First-principles data

r²SCAN+rVV10 gives Ge2Te3 (P-31m) a mean on-site force constant Φ<sub>ii</sub> of Ge of 114 N/m and a mean on-site force constant Φ<sub>ii</sub> of Te of 82 N/m.
r²SCAN+rVV10 predicts that HfIn<sub>2</sub>Se<sub>3</sub> (P2<sub>1</sub>/m, No. 11) has a mean on-site force constant Φ<sub>ii</sub> of In of 30 N/m, a mean on-site force constant Φ<sub>ii</sub> of Hf of 142 N/m and a mean on-site force constant Φ<sub>ii</sub> of Se of 98 N/m.
DFT (r2SCAN) gives AlO<sub>6</sub>PtSr<sub>2</sub> (P-1, No. 2) a mean on-site force constant Φ<sub>ii</sub> of Sr of 102 N/m, a mean on-site force constant Φ<sub>ii</sub> of Pt of 749 N/m, a mean on-site force constant Φ<sub>ii</sub> of Al of 209 N/m and a mean on-site force constant Φ<sub>ii</sub> of O of 193 N/m.
DFT (r2SCAN) predicts that Sr2PdSn2O8 (C2/m) has a mean on-site force constant Φ<sub>ii</sub> of Sr of 123 N/m, a mean on-site force constant Φ<sub>ii</sub> of Pd of 638 N/m, a mean on-site force constant Φ<sub>ii</sub> of Sn of 413 N/m and a mean on-site force constant Φ<sub>ii</sub> of O of 203 N/m.
DFT (r2SCAN) gives AlPtZr (P-62m, No. 189) a mean on-site force constant Φ<sub>ii</sub> of Zr of 126 N/m, a mean on-site force constant Φ<sub>ii</sub> of Pt of 145 N/m and a mean on-site force constant Φ<sub>ii</sub> of Al of 128 N/m.
DFT (r2SCAN) predicts that AsFeTi (P-62m, No. 189) has a mean on-site force constant Φ<sub>ii</sub> of Ti of 148 N/m, a mean on-site force constant Φ<sub>ii</sub> of Fe of 149 N/m and a mean on-site force constant Φ<sub>ii</sub> of As of 220 N/m.
DFT (r2SCAN) gives As<sub>4</sub>GeSi<sub>2</sub> (I-42m, No. 121) a mean on-site force constant Φ<sub>ii</sub> of Ge of 178 N/m, a mean on-site force constant Φ<sub>ii</sub> of Si of 188 N/m and a mean on-site force constant Φ<sub>ii</sub> of As of 150 N/m.
DFT (r2SCAN) predicts that Y4PtGa12 (Im-3m) has a mean on-site force constant Φ<sub>ii</sub> of Y of 125 N/m, a mean on-site force constant Φ<sub>ii</sub> of Pt of 128 N/m and a mean on-site force constant Φ<sub>ii</sub> of Ga of 91 N/m.